Simulation summary

the reaction MoH2Cp2* + H* → MoH2(Cp)* + CpH* on Si-terminated hexagonal MoSi2(10-11) | harmonic transition-state theory on optB88-vdW//rev-vdW-DF2 (remark: the same calculation in rev-vdW-DF2 missed its lab check on barriers; DFT didn't follow the whole path) | log10 of the site-normalized forward rate constant in s⁻¹ at unit coverages, 200 °C: -1.2 | log10 of the site-normalized forward rate constant in s⁻¹ at unit coverages, 300 °C: 1.2 | log10 of the site-normalized forward rate constant in s⁻¹ at unit coverages, 400 °C: 3.0 | common logarithm of the rate constant of the back reaction in s⁻¹ per site, at 300 °C and unit coverages: -12.0
a free-standing (110) film of 6 cation layers cut from tetragonal (P42/nmc) HfO2, indexed on a 3.6 × 3.6 × 5.2 Å cell, with 1 HCl taken up on each face per 26 Å² cell | PBEsol on r2SCAN+rVV10 geometries (remark: not checked against measurements) | bulk energy of the parent phase with respect to monoclinic P21/c bulk: 134.8 meV per cation
TaN (P-62m), r2SCAN structure | r2SCAN + Boltzmann transport with a constant relaxation time (remark: this method missed its lab check on Hall coefficients for a constant mean free path; the mean Hall coefficient's sign depends on the scattering that is assumed) | normal Hall coefficient at 295 K (low field along a, negative for n-type conduction): 5.70 ×10⁻¹⁰ m³/C | low-field ordinary R_H (295 K, H ∥ c): -2.18 ×10⁻¹⁰ m³/C | direction-averaged ordinary low-field Hall coefficient R_H at 295 K (negative for electrons): 3.07 ×10⁻¹⁰ m³/C
monoclinic zirconium(IV) oxide, H interstitial defect, charge 0, spin 1/2, about C1 symmetry, nucleus: Zr with 7 O at 2.08 to 2.26 Å, 3.24 Å from the atom with the most spin | HSE06 hybrid DFT (remark: hardly checked against measurements for such a metal; this charge is never the stable one; much of the isotropic part may be the PAW potential's error; the isotropic part is numerically unsure by about 3 MHz; the orbital term is left out, and may be large; the isotropic part lacks core polarization) | ⁹¹Zr hyperfine interaction tensor eigenvalue closest to zero: 11.3 MHz | A(⁹¹Zr) principal value (middle in magnitude): 26.7 MHz | ⁹¹Zr principal hyperfine coupling constant of largest magnitude: 31.0 MHz
AlH(CH3)Br/Al3Ti(110) (Al-terminated) | rev-vdW-DF2 | C–H bond distance in the adsorbate: 1.10 Å | Al–H bond distance in the adsorbate: 1.83 Å
surface reaction CCHCHCHCC_ads → CCHCHCHC_ads + C_ads over Rh(211) | optB88-vdW//rev-vdW-DF2 (remark: not checked against measurements) | ΔE of reaction with adsorbates at infinite separation: -0.59 eV
CoSi2 (Fm-3m), Mo migration by the vacancy mechanism, on Co's site, paired with a vacancy of Co | PBEsol on r2SCAN geometries (remark: not checked against measurements; a structure wasn't relaxed in its final electronic state) | impurity–vacancy binding energy (positive if attractive): 0.94 eV
amorphous InGaZnO4 of low density (5.53 g/cm³), O atom (bonded to 1 Ga and 2 Zn; 3.11 Å from the defect) at interstitial H (charge -1; as H on metal; nearest metals Zn at 1.6 Å, Zn at 1.7 Å, In at 2.3 Å, Ga at 3.3 Å and Zn at 3.5 Å) | LAK on r2SCAN geometries (remark: such values missed their lab check; a learned potential made the glass; usually not the lowest form at this charge) | ¹⁷O C_Q: 3.48 MHz
4H-carborundum (#186), Mg-on-Si substitution, on the 2a site with 4 C neighbours at a mean 1.88 Å | HSE06 hybrid DFT (remark: a lower state may be missing; the host's gap may be too narrow) | acceptor ionization energy (0/-): 0.70 eV | acceptor level (0/-) below E_c: 2.44 eV | double acceptor level (-/2-) above E_v: 1.20 eV | double acceptor level (-/2-) below E_c: 1.94 eV
rhodium aluminide (RhAl) (#221), N interstitial defect, most stable site, N next to 2 Rh and 4 Al | r2SCAN meta-GGA | lowest of the three local vibrational mode energies of N (host atoms fixed): 46 meV | ħω_2 of N in the frozen host (ω_1 ≤ ω_2 ≤ ω_3): 46 meV | highest of the three localised-mode energies of nitrogen (frozen host): 99 meV
MFM capacitor at V = 0 (film: Pca21 Hf0.5Zr0.5O2 (001), both electrodes: TiN (111) with Ti termination), 8 cation planes thick, ordered alloy, rock-salt TiN strained to fit the film, abrupt single-domain model, polarization counted from cubic fluorite, with 1/6 O added for each outermost cation at its top interface, polarized away from the top interface, at the interface that the polarization points toward | r2SCAN+rVV10 (remark: not checked against measurements; the film became distorted at an interface; the film reconstructed here) | Zr(film)–Ti(electrode) contacts per unit interface area: 13.9 per nm² | shortest distance from a film zirconium atom to an electrode titanium atom: 2.88 Å | interatomic distance averaged over Zr(film)···Ti(electrode) contacts: 3.37 Å
Mg at the Σ11 (332)[1-10] symmetric tilt grain boundary in bcc Mo, substituting on the most open Mo site, one solute atom per 0.93 nm² | r2SCAN meta-GGA (remark: this method missed its lab check) | E_seg relative to a substitutional site in bulk Mo (negative if bound): -0.30 eV
formation of the Cl⁺ fragment ion from gaseous MoFCl2⁺ by neutral loss of MoFCl | ωB97M-V//ωB97X-D3(BJ) (remark: not checked against measurements) | 0 K dissociation energy: 7.86 eV
H-atom loss on electron ionization of gaseous OsH3 (products: OsH2⁺ + H + 2 e⁻) | B2GP-PLYP-D3(BJ)//ωB97X-D3(BJ) (remark: not checked against measurements) | 0 K thermochemical limit for the reaction: 11.26 eV
nickel monosilicide (NiSi) (#62), Ag dissolved, rich limits set by the pure elements or spontaneous vacancies, ignoring other compounds | r2SCAN meta-GGA (remark: this method missed its lab check; this route is in doubt) | equilibrium E_a for Ni-vacancy-assisted diffusion from the ground-state site, Ni-rich: 6.22 eV | activation energy for Si-vacancy-mediated diffusion at equilibrium under Ni-rich conditions, referenced to the most stable site: 2.14 eV | activation energy for Ni-vacancy-mediated diffusion at equilibrium under Si-rich conditions, referenced to the most stable site: 3.52 eV | equilibrium E_a for Si-vacancy-assisted diffusion from the ground-state site, Si-rich: 3.23 eV
conversion of acac* and O* into CH3C(O)CC(CH3)O* and OH* over Ir(111), acac: acetylacetonate | harmonic transition-state theory on r2SCAN+rVV10//rev-vdW-DF2 (remark: the same calculation in rev-vdW-DF2 missed its lab check on barriers) | log10 of the site-normalized forward rate constant in s⁻¹ at unit coverages, 200 °C: 5.1 | log10 of the site-normalized forward rate constant in s⁻¹ at unit coverages, 300 °C: 6.6 | log10 of the site-normalized forward rate constant in s⁻¹ at unit coverages, 400 °C: 7.7 | common logarithm of the rate constant of the back reaction in s⁻¹ per site, at 300 °C and unit coverages: 4.0